Calculated properties

[r2SCAN+rVV10] (1 1 0)-oriented tetragonal MnW₃V₄ surface (space group P4/mmm, no. 123), 10.6 Å thin film: average DOS within approximately ±0.2 eV of the Fermi level = 0.783 states/eV per atom